Computed values

* rhombohedral TlLuTe2 in #166: r²SCAN+rVV10 electric field gradient V_zz at Tl -3.83 ×10²¹ V/m², (V_xx − V_yy)/V_zz at the Tl site 0.00, electric field gradient V_zz at Lu -1.23 ×10²¹ V/m², (V_xx − V_yy)/V_zz at the Lu site 0.00, Lu quadrupolar coupling magnitude 103 MHz, frequency of the uppermost Lu NQR line 22.2 MHz